OH-terminated amorphous HfO2 (6.7 OH nm⁻²), reaction Hf(NEtMe)4 → HfC12H32N4(H)* (in which the surface's O-H bond parts, with what it took from the surface in brackets; Hf(NEtMe)4 = tetrakis(ethylmethylamido)hafnium), surface cell area 1.19 nm²; r2SCAN+rVV10 (remark: not checked against measurements; one patch of a glass that a learned potential made); E(adsorbed products) − E(separated reactants) -2.88 eV